DFT results

1. Ti2CoCu3Al2 (space group Pm), neutral Ti-on-Al antisite (5-fold site), 32-atom cell, from the pure elements: hybrid DFT (HSE06) (remark: doubtful: it includes the strain energy of another functional's geometry) formation energy 0.3 eV
2. RuCo2Ni (space group P-6m2), (11-20) surface, 7.7 Å film: DFT (PBEsol) magnetization M 1.0 μ_B/atom
3. NbSe2IBr (space group P-1), S substituting for I, 1 in 6: rVV10 calculated electronic gap between occupied and empty levels 0.221 eV
4. Sr2AgSbO6 (space group I4/m, #87): DFT (r2SCAN) elastic constant C44 2.53 GPa, polycrystalline Poisson's ratio ν (Hill average) 0.409
5. Ga2AlN2P (space group Imm2), (100) surface, 10.2 Å film: hybrid DFT (HSE06) valence band maximum below the vacuum level 6.0 eV
6. B3N2P (space group I-4m2, #119): DFT (PBEsol) Debye temperature from elastic constants 1448 K
7. ZrCuGe (space group P4/nmm): DFT (r2SCAN) density of states within about 0.2 eV of the Fermi energy 0.370 states/eV per atom
8. AgCuAl2Se4 (space group Amm2): DFT (r2SCAN) unit-cell parameter a 3.933 angstrom, unit-cell edge length b 7.928 angstrom, lattice constant c 11.84 angstrom, calculated density 4.869 g/cm³, average distance from each atom to its closest neighbor 2.432 angstrom, average distance between Al and its 4 nearest neighbours 2.421 angstrom